Calculated properties

Zr2Pd9Bi (P4/mmm); r2SCAN meta-GGA; compression modulus 165 GPa
TaYBa2O6 (I4/m); r2SCAN meta-GGA; n(O 2p) per atom summed over filled states 5.1; centre of gravity of the occupied O 2p states with respect to the top of the valence band -1.63 eV
GaNi2Ta2 (Cmmm); r2SCAN meta-GGA; volume 14.1 Å3/atom
Cs8At3Cl4 (C2/m); r²SCAN+rVV10; volume 54.3 Å3/atom
Ga2CoMg (P2_1/c); r2SCAN meta-GGA; average Bader volume per Mg atom 6.0 Å^3; average Bader volume per Co atom 17.4 Å^3; average Bader volume per Ga atom 18.0 Å^3
Bi2OSe2 (Cmc2_1); r²SCAN+rVV10 shifted to the HSE06 gap; refractive index at 589 nm for light polarized along a 4.78; refractive index for 589 nm light polarised parallel to the b-axis 4.56; n (E ∥ c, λ = 589 nm) 4.14
CdTlTeCl (P3m1); r²SCAN+rVV10 shifted to the HSE06 gap; ordinary index n_o at 589 nm (E ⊥ c) 2.82; n (E ∥ c, λ = 589 nm) 2.45
SrAlAs (Pnma); r²SCAN+rVV10; real permittivity ε′ at 633 nm 16; imaginary part of the relative permittivity at 633 nm 9.6
SnPd7Ge2 (I4/mmm); r2SCAN meta-GGA; volume 16.2 Å3/atom
Bi2Co2TaSc (Pmn2_1); HSE06 hybrid DFT; computed energy gap 1.06 eV
Zr5GeSb2 (I4/mcm); r2SCAN meta-GGA; CIE L* 73; a* value 5; b* 3; C* 5
Sn2InRh2NiLa3 (Amm2); r2SCAN meta-GGA; volume 22.7 Å3/atom